formula & symmetry & case & theory & density of states within about 0.4 eV of the Fermi energy [states/eV per atom] \\
\hline
orthorhombic ScS & Immm, #71 & Zr replacing Sc (Zr$_{Sc}$), -0.75% equibiaxial strain parallel to (110), Zr doping level 12.5% & GGA-PBE & 0.517 \\